Computed values

According to r²SCAN, a free-standing [100] nanowire (d = 0.82 nm) of hafnium disilicide (Cmcm) (12 atoms per repeat, as Hf4Si8) has a fraction of bulk bonds broken in the ideal cut (bond cutoff 3.23 Å) of 31 % and a proportion of under-coordinated atoms in the unrelaxed, as-cut geometry of 83 %.
At the r²SCAN level, a free-standing [111] nanowire (d = 1.92 nm) of nickel monoaluminide (Pm-3m) (122 atoms per repeat, as Al61Ni61) shows a fraction of bulk bonds broken in the ideal cut (bond cutoff 2.97 Å) of 13 % and a proportion of under-coordinated atoms in the unrelaxed, as-cut geometry of 39 %.